Simulation summary

Formula & Case & Method & Remark & Result \\
\hline
Ti(N(CH3)2)Cp(NH) adsorbed on N/Ti-terminated TiN(100) & - & RPBE//rev-vdW-DF2 & the same calculation in rev-vdW-DF2 missed its lab check & E$_{form}$ using solid Ti and CH$_4$, NH$_3$ and H$_2$ gases as references 6.77 eV \\
m-zirconia & molybdenum incorporated on the zirconium sublattice, overall spin moment 1 μB when the defect charge is +1, 2 μB when it is 0 & HSE06 + one-dimensional multiphonon theory & other routes probably dominate; such values missed their lab check badly, and real capture can be far faster & direct non-radiative multiphonon capture cross-section for electrons at room temperature, defect initially in charge state +1 9.9e-20 cm²; direct non-radiative multiphonon capture cross-section for electrons at 150 K, defect initially in charge state +1 4.7e-20 cm²; direct non-radiative multiphonon capture cross-section for electrons at 450 K, defect initially in charge state +1 3.6e-19 cm²; electron trapping coefficient at room temperature via direct multiphonon emission, trap charge state +1 prior to capture 6.6e-13 cm³/s; apparent activation energy for thermally activated electron capture, from σ$_n$(T) near 300 K, capture at charge +1 0.06 eV \\